{"compound": "free-standing Hf0.5Zr0.5O2 slab (parent phase: monoclinic P21/c, orientation: (001), cation layers: 6)", "system": "Hf and Zr in alternate planes, 2×1 cell, bare, doped with 1 Ta for Hf and 1 N for O per 53 Å² cell, dopants in the middle layers", "method": "PBEsol on r2SCAN+rVV10 geometries", "remark": "not checked against measurements", "E_sol (monoclinic TaON consumed, monoclinic HfO2 released) [eV per Ta]": 0.505}